[r2SCAN] cadmium diphosphide (CdP2) in Pna2_1, orthorhombic, (010) facet, 8.2 Å film: ionization potential = 5.00 eV
[PBE] GeBiInSe4, sheet: ionization potential = 5.66 eV